Ti3NbNi2 (Fmm2) / HSE06 hybrid DFT / volume: 15 Å³/atom